Calculated properties

[DD-r²SCAN] 4H-silicon carbide, B_C–Mg_Si, C k site and Si k site, total magnetization 2 μB at defect charge +1 and 1 μB at 0, relaxed to a metastable local minimum at charge 0 (remark: one charge is never the lowest (negative U)): transition level above valence band (+1/0) = 2.55 eV, transition level below conduction band (+1/0) = 0.96 eV